Simulation summary

HSE06 predicts that tetragonal BeCdSi2As4 in I-4 has a calculated minimum direct band gap of 1.84 eV and a calculated Eg (with SOC) of 1.69 eV. HSE06 gives monoclinic Bi2ZnO4 in C2/m a calculated minimum direct band gap of 3.41 eV. HSE06 gives monoclinic Sc2SiO5 in C2/c a calculated minimum direct band gap of 6.61 eV. HSE06 gives monoclinic AgInTeS in Cc a calculated minimum direct band gap of 1.15 eV, a calculated Eg (with SOC) of 1.07 eV, a crystallographic density Dx of 5.45 g/cm³ and a signed distance to the hull of all other phases (positive above) of 22 meV/atom. SCAN predicts that orthorhombic perovskite LaInO3 has a calculated minimum direct band gap of 3.48 eV. HSE06 predicts that Al5O7(OH) in P63mc has a calculated minimum direct band gap of 6.95 eV. HSE06 gives triclinic In5SnSb3Te in P1 a calculated minimum direct band gap of 0.21 eV and a calculated Eg (with SOC) of 0.00 eV. HSE06 predicts that orthorhombic Gd2WO6 in P2_12_12_1 has a calculated minimum direct band gap of 4.95 eV. HSE06 predicts that MgZr(PO4)2·4H2O in P-1 has a calculated minimum direct band gap of 6.48 eV. HSE06 gives monoclinic LaSe2 in P2_1/c a calculated minimum direct band gap of 1.25 eV. HSE06 predicts that trigonal BaMgO2 in P3_121 has a calculated minimum direct band gap of 4.88 eV, a crystallographic density Dx of 4.76 g/cm³ and a signed distance to the hull of all other phases (positive above) of 43 meV/atom. HSE06 gives monoclinic Ti(SeO3)2 in P2_1/c a calculated minimum direct band gap of 4.03 eV. r2SCANh gives Mg2SnGeP4 in I-4 a calculated minimum direct band gap of 2.35 eV, a calculated Eg (with SOC) of 2.34 eV, a crystallographic density Dx of 3.23 g/cm³ and a signed distance to the hull of all other phases (positive above) of 6 meV/atom. In the lab, CuGaTe2 (I-42d) shows a band gap of 1.23 eV (chalcopyrite). HSE06 gives chalcopyrite CuGaTe2 a calculated minimum direct band gap of 1.39 eV and a calculated Eg (with SOC) of 1.14 eV. HSE06 predicts that orthorhombic KSi3As3 in Pbam has a calculated minimum direct band gap of 2.07 eV. HSE06 predicts that triclinic AgCdF6 in P-1 has a calculated minimum direct band gap of 2.00 eV. HSE06 gives monoclinic La2O2(O2) in C2/m a calculated minimum direct band gap of 5.44 eV and a calculated Eg (with SOC) of 5.27 eV. When ZnSe (F-43m) is measured, the band gap is 2.7 eV (bulk) and the density is 5.27 g/cm³ (Irtran 4). HSE06 predicts that zinc-blende ZnSe has a calculated minimum direct band gap of 2.33 eV and a crystallographic density Dx of 5.17 g/cm³. HSE06 gives spinel CdIn2O4 in Fd-3m a calculated minimum direct band gap of 2.65 eV. HSE06 gives TeF4 in P212121 a calculated minimum direct band gap of 5.91 eV and a calculated Eg (with SOC) of 5.69 eV. r²SCAN predicts that tetragonal K2MgCl4 in I4/mmm has a calculated minimum direct band gap of 5.94 eV. HSE06 gives SrLaCuSe3 in Pnma a calculated minimum direct band gap of 1.96 eV. HSE06 gives monoclinic AgUBr6 in C2 a calculated minimum direct band gap of 2.33 eV. HSE06 gives rhombohedral KNbO3 a calculated minimum direct band gap of 4.62 eV. HSE06 predicts that AgCdVO4 in Pnma has a calculated minimum direct band gap of 3.63 eV. HSE06 gives tetragonal Ba3Hf2Se7 in I4/mmm a calculated minimum direct band gap of 1.38 eV and a calculated Eg (with SOC) of 0.98 eV. HSE06 predicts that AgIn3As2Te2 in P-4m2 has a calculated minimum direct band gap of 0.42 eV. HSE06 gives SrAu2Se2 in I41/amd a calculated minimum direct band gap of 2.56 eV and a calculated Eg (with SOC) of 2.20 eV. HSE06 gives orthorhombic MgInCrO4 in Imma a calculated minimum direct band gap of 4.17 eV and a calculated Eg (with SOC) of 4.17 eV. r²SCAN gives WO(SO4)2 in P21/c a calculated minimum direct band gap of 4.24 eV. HSE06+D3 gives rhombohedral MgAl2Te2S2 in R-3m a calculated minimum direct band gap of 3.64 eV, a calculated Eg (with SOC) of 2.70 eV, a crystallographic density Dx of 3.82 g/cm³ and a signed distance to the hull of all other phases (positive above) of 24 meV/atom. HSE06 predicts that K2Mg3SnP4 in C222 has a calculated minimum direct band gap of 2.14 eV, a calculated Eg (with SOC) of 1.82 eV, a crystallographic density Dx of 2.51 g/cm³ and a signed distance to the hull of all other phases (positive above) of 31 meV/atom.